Computed values

r2SCAN run on non-crystalline In–Ga–Zn oxide with [In]:[Ga]:[Zn] = 5:1:6, Zn atom (bonded to 4 O; 3.85 Å from the defect) at an O vacancy holding one H (charge +1; as H on metal; the missing O was bonded to 1 In, 1 Ga and 1 Zn; nearest metals Ga at 1.8 Å, In at 2.0 Å, Zn at 2.8 Å, In at 3.4 Å and Zn at 3.7 Å) (remark: such values missed their lab check; a learned potential made the glass; the sign means little, as η is near 1) finished: QCC C_Q for Zn-67 = 14.2 MHz, quadrupole asymmetry parameter η = 0.93
r²SCAN with semicore states run on amorphous indium-zinc oxide (1:3 In:Zn), Zn atom (bonded to 4 O at 1.95 to 2.04 Å) (the higher in coupling of 2 such), quenched, defect-free, sample ID 1 (remark: such values missed their lab check; a learned potential made the glass) finished: QCC C_Q for Zn-67 = 47.3 MHz
LAK on r²SCAN geometries run on amorphous In-Ga-Zn oxide (In:Ga:Zn = 1:1:2), Zn atom (bonded to 3 O; to 4 O without the defect; 2.50 Å from the defect) at an O vacancy holding one H (charge +1; as H on metal; the missing O was bonded to 1 Ga and 2 Zn; nearest metals Ga at 1.8 Å, Zn at 2.0 Å, Zn at 2.5 Å, Zn at 3.5 Å and Zn at 3.7 Å) (remark: such values missed their lab check; a learned potential made the glass) finished: QCC C_Q for Zn-67 = 47.8 MHz
LAK on r²SCAN geometries run on amorphous Ga-Zn oxide (Ga:Zn = 1:2), Zn atom (bonded to 4 O; 3.44 Å from the defect) at an O vacancy holding one H (charge -1; as H on metal; the missing O was bonded to 1 Ga and 3 Zn; nearest metals Zn at 1.5 Å, Zn at 1.6 Å, Zn at 1.8 Å, Zn at 2.0 Å and Zn at 3.3 Å) (remark: such values missed their lab check; a learned potential made the glass; metals trap two of the electrons, and in HSE06 such forms are almost never as stable as charge +1; the sign means little, as η is near 1) finished: QCC C_Q for Zn-67 = 9.9 MHz